DFT results

crystal & space group & system & theory & result \\
\hline
ScV2O6 & C2/m & - & BEEF-vdW & net magnetization 0.11 μB/atom \\
W2V2STe7 & P3m1 & +2% (0001) biaxial strain & HSE & electronic density of states near the Fermi level (within about 0.4 eV) 0.108 states/eV per atom; spin polarization ratio near the Fermi energy 34.75 %; max. atomic spin moment m_s 1.492 Bohr magnetons \\